We ran r2SCAN with spin-orbit coupling on CdSb2S3I2 in C2/m and found that its spin splitting at the top of the valence band with the r2SCAN meta-GGA is 0.000 meV, its Rashba parameter at the VBM (r2SCAN) is 0.00 eV Å, its r²SCAN spin-splitting energy ΔE at the CBM is 0.000 meV, its r²SCAN conduction-band-edge Rashba constant is 0.00 eV Å and its valley splitting at the valence band maximum (r2SCAN) is 0.000 meV. We ran r2SCAN with spin-orbit coupling on Li2GePo3 in Cmc21 and found that its spin splitting at the top of the valence band with the r2SCAN meta-GGA is 48 meV, its Rashba parameter at the VBM (r2SCAN) is 0.99 eV Å, its single-axis spin fraction at the valence band edge in r²SCAN is 94 %, its r2SCAN overall share of valence-band-edge spins along a single axis is 87 % and its r²SCAN spin-splitting energy ΔE at the CBM is 16 meV. We ran r2SCAN with spin-orbit coupling on HfCdBi2O6 in R3 and found that its spin splitting at the top of the valence band with the r2SCAN meta-GGA is 15 meV, its r²SCAN spin-splitting energy ΔE at the CBM is 280 meV, its r²SCAN conduction-band-edge Rashba constant is 1.06 eV Å, its fraction of the CBM spin texture along a single axis (r2SCAN) is 94 % and its r²SCAN-calculated overall uniaxial share of spin polarisation at the conduction band edge is 85 %. We ran r2SCAN with spin-orbit coupling on ScAgS2 in R3m and found that its spin splitting at the top of the valence band with the r2SCAN meta-GGA is 2 meV, its Rashba parameter at the VBM (r2SCAN) is 0.10 eV Å, its r²SCAN spin-splitting energy ΔE at the CBM is 1 meV, its r²SCAN conduction-band-edge Rashba constant is 0.03 eV Å and its valley splitting at the valence band maximum (r2SCAN) is 0.000 meV. When PdPbF8 in P-1 is calculated with r2SCAN with spin-orbit coupling, the spin splitting at the top of the valence band with the r2SCAN meta-GGA is 0.000 meV, the Rashba parameter at the VBM (r2SCAN) is 0.00 eV Å, the r²SCAN spin-splitting energy ΔE at the CBM is 0.000 meV, the r²SCAN conduction-band-edge Rashba constant is 0.00 eV Å and the valley splitting at the valence band maximum (r2SCAN) is 0.000 meV. When CsPdBr3 in C2/m is calculated with r2SCAN with spin-orbit coupling, the spin splitting at the top of the valence band with the r2SCAN meta-GGA is 0.000 meV, the Rashba parameter at the VBM (r2SCAN) is 0.00 eV Å, the r²SCAN spin-splitting energy ΔE at the CBM is 0.000 meV, the r²SCAN conduction-band-edge Rashba constant is 0.00 eV Å and the valley splitting at the valence band maximum (r2SCAN) is 0.000 meV. We ran r2SCAN with spin-orbit coupling on Bi2GeTe4 in R-3m and found that its spin splitting at the top of the valence band with the r2SCAN meta-GGA is 0.000 meV, its Rashba parameter at the VBM (r2SCAN) is 0.00 eV Å, its r²SCAN spin-splitting energy ΔE at the CBM is 0.000 meV, its r²SCAN conduction-band-edge Rashba constant is 0.00 eV Å and its valley splitting at the valence band maximum (r2SCAN) is 0.000 meV. When ordered CsSn0.5Ge0.5I3 in Cm is calculated with r2SCAN with spin-orbit coupling, the spin splitting at the top of the valence band with the r2SCAN meta-GGA is 7 meV, the Rashba parameter at the VBM (r2SCAN) is 0.89 eV Å, the single-axis spin fraction at the valence band edge in r²SCAN is 68 %, the r2SCAN overall share of valence-band-edge spins along a single axis is 67 % and the r²SCAN spin-splitting energy ΔE at the CBM is 64 meV.